With r2SCAN meta-GGA, we obtain for antiperovskite CInTi3 a resistivity at 300 K of a square wire 8 nm wide in r2SCAN of 65.4 μΩ cm.
With r2SCAN meta-GGA, we obtain for Ge5Ti6 [No. 72] a resistivity at 300 K of a square wire 8 nm wide in r2SCAN of 97.6 μΩ cm.